DFT results

[SevenNet-0 (machine-learned potential)] MgNiPtIn (P4/mmm, No. 123): energy of formation = -0.45 eV/atom
[HSE06] La4RuAg3 (Pmm2, No. 25): energy of formation = -0.29 eV/atom
[PBEsol] Zr2PdAu3 (P4mm): energy of formation = -0.73 eV/atom
[LDA] Sr2CuPBi (P21/m, No. 11): energy of formation = -0.74 eV/atom
[PBEsol] RbYIn2I6 (R3, No. 146): energy of formation = -1.21 eV/atom
[WC] ScPdGa (P63/mmc, No. 194) (remark: doubtful: it includes the strain energy of another functional's geometry): energy of formation = -0.87 eV/atom
[SevenNet-l3i5 (machine-learned potential)] Sc2SbS (R-3m, No. 166): energy of formation = -1.43 eV/atom
[HSE06] YRh2GeP (I4mm, No. 107): energy of formation = -1.23 eV/atom
[LDA] IrAgCu2Al4 (P3m1) (remark: doubtful: it includes the strain energy of another functional's geometry): energy of formation = -0.37 eV/atom
[r2SCAN+D4] CH6F6N3As (R-3m): energy of formation = -1.29 eV/atom
[HSE06] Pd7Al (P-1, No. 2) (remark: doubtful: it includes the strain energy of another functional's geometry): energy of formation = -0.43 eV/atom
[PBEsol] Au3Mg4 (I4/mmm): energy of formation = -0.53 eV/atom
[SevenNet-0 (machine-learned potential)] Zr8Co2N (C2/m, No. 12): energy of formation = -0.45 eV/atom
[SevenNet-l3i5 (machine-learned potential)] ZnPbSeTe (P3m1): energy of formation = -0.43 eV/atom
[LDA] KNa2YCl6 (R3, No. 146): energy of formation = -2.22 eV/atom
[HSE06] Nb6GaSn (Pm-3, No. 200) (remark: doubtful: it includes the strain energy of another functional's geometry): energy of formation = -0.25 eV/atom